Computed values

compound & symmetry & theory & mixing enthalpy with respect to Imm2 HgZn$_{2}$Se$_{3}$ and Imm2 HgMg$_{2}$Se$_{3}$ [meV per atom] \\
\hline
Hg2Mg3ZnSe6 & P1 & RPBE & 1.504 \\